compound  symmetry  functional  ε2^inter(0.5 eV)  ε2^inter(0.75 eV)  ε2^inter(1 eV)  ε2^inter(1.25 eV)  ε2^inter(1.5 eV)  ε2^inter(2 eV)
CaMgAu2Al  I-4m2  r2SCAN meta-GGA  87  31  37  29  24  8.0
OsNiLa  Imma  r2SCAN meta-GGA  61  54  43  34  31  26